With PBEsol, we obtain for CsRbZrCl6 (F-43m) a Rb2ZrCl6–Cs2ZrCl6 mixing energy (Fm-3m endmembers as reference) of 1.404 meV atom⁻¹.